Simulation summary

formula & symmetry & system & method & remark & result \\
\hline
Ag$_5$Pd$_3$ & C2/m & - & r2SCAN+D3(BJ)-ATM & doubtful: it includes the strain energy of another functional's geometry & mixing enthalpy (reference states: Ag and Pd, both in space group P63/mmc) -76.13 meV/atom \\
Li$_2$EuGeS$_4$ & I$\bar{4}$2m & - & optPBE-vdW & doubtful: it includes the strain energy of another functional's geometry & formation energy per atom -1.38 eV atom⁻¹ \\
Y2MnSe4 & I41/amd & - & r2SCAN & - & maximum local spin moment 4.499 Bohr magnetons \\
Ba3HfFe2O9 & P-3m1 & neutral O vacancy (next to 1 Fe and 1 Hf), 30-atom cell, from the pure elements & PBEsol & - & E$_{form}$ 2.72 eV \\
Mg4IrRh3 & R-3m & neutral Ir-on-Mg antisite (next to 3 Ir and 5 Rh), 32-atom cell & MS0 & - & average DOS within approximately ±0.4 eV of the Fermi level 0.623 states/eV per atom \\
La$_4$ZnAl$_2$(10$\bar{1}$1) slab & R$\bar{3}$m & 4.5 Å film & HSE06 & - & electron work function 2.47 eV \\
Ca$_2$SiS$_4$ & Ama2 & neutral Si-on-S antisite defect ($\mathrm{Si_{S}}$) (5-fold site), 28-atom cell & B1WC & - & calculated largest spacing between adjacent energy levels near the Fermi level 1.494 eV; calculated energy separation between the highest filled and lowest empty states 1.494 eV; total spin moment per cell 2 Bohr magnetons; maximum local spin moment 0.442 Bohr magnetons \\
V$_4$CuTe$_8$(001) slab & F$\bar{4}$3m & 10.7 Å film & PBEsol & - & surface energy σ 0.45 J/m2 \\
B2 RuAl & Pm$\bar{3}$m & - & PBEsol+SOC & - & average DOS within approximately ±0.4 eV of the Fermi level 0.771 states/eV per atom \\
Hf$_9$TaNb$_2$O$_3$ & P$\bar{3}$m1 & - & r2SCAN & doubtful: the cell and its end members may not have kept one structure & enthalpy of mixing ΔH$_{mix}$ from the Pm$\bar{3}$m end members Hf$_3$NbO and Hf$_3$TaO -0.243 meV/atom \\
Mo3VS3Te5 & P1 & neutral S interstitial, 24-atom cell, from the pure elements & r2SCAN+rVV10 & doubtful: the cells may differ in a second way, such as a distortion that only some of them made, so their differences needn't come from the stated change & E$_{form}$ 0.51 eV \\
TaRu(010) slab & Cmmm & 10.1 Å film & v2-sregTM & - & calculated bandgap energy 0.00 eV \\
MgYCu & Pbcm & Al substituting for Mg, 1 in 8 & r2SCAN & - & lattice constant a 5.445 Å; unit cell dimension b 8.146 Å; unit-cell edge length c 5.666 Å; ⟨d$_{NN}$⟩ (dopant site, 6-fold coordination) 2.771 Å; volume change per atom -1.373 % \\
Zn7SSe6 & Imm2 & neutral S-on-Se antisite (site 2 of 3), 28-atom cell, from the pure elements & MACE-MPA-0 (machine-learned potential) & - & E$_{form}$ -0.11 eV \\
Ag$_2$Cr$_3$TaS$_8$ & P2/m & neutral H interstitial defect ($\mathrm{H_{i}}$), 28-atom cell, from the pure elements & SOGGA & not the ground state; doubtful: it includes the strain energy of another functional's geometry & E$_{form}$ 2.09 eV \\
Ga$_2$Si$_2$O$_7$(110) slab & C2/m & 9.7 Å film & HSE06 & - & surface energy σ 0.48 J/m2 \\